Ag3VSe2S2 [Cmm2] was studied in r2SCAN+rVV10, where its electron occupation of the 3p subshell per sulfur atom equals 4.7 and its VBM-referenced center of mass of the occupied S 3p partial DOS equals -3.62 eV.